First-principles data

Ag3Te2 (P-421m), (001) slab, 20.5 Å thin film
functional: MS-B86bl
remark: doubtful: it includes the strain energy of another functional's geometry
surface formation energy: 0.16 J/m2

Ba2IrAuGe (P4/nmm), (110) surface, 4.3 Å film
functional: DFT-r2SCAN
theoretical energy band gap: 0.00 eV

TaWSSe3 (P3m1), neutral Ta vacancy (V_Ta) (next to 6 Se), 36-atom host supercell
functional: optB88-vdW
electronic DOS in a window of about ±0.4 eV centered on the Fermi energy: 0.333 states/eV per atom

TlNiGaF6 (P312), neutral Tl self-interstitial (Tl_i), relative to the pure elements, supercell of 27 atoms
functional: r2SCAN+rVV10
E_form: 1.57 eV

Co4W2SiGe3 (Amm2)
functional: DFT (LDA)
average volume per atom: 12.7 Å^3/atom

BaPdIn (C2/m), (001) slab, 22.8 Å thin film
functional: DFT-HSE06
electronic DOS in a window of about ±0.2 eV centered on the Fermi energy: 0.548 states/eV per atom

YSO (Cmce), neutral O self-interstitial (O_i), relative to the pure elements, supercell of 36 atoms
functional: SevenNet-l3i5 (machine-learned potential)
E_form: -0.67 eV

Cd3Zn3S2Te3Se (Pm)
functional: PET-OMAD-S (machine-learned potential)
average volume per atom: 26.7 Å^3/atom